Computed values

| Crystal | Space group | Method | Remark | Formation energy [eV/atom] |
|---|---|---|---|---|
| Hg3Zn3Se4Te2 | Cm | vdW-DF-C09 | doubtful: it includes the strain energy of another functional's geometry | -0.30 |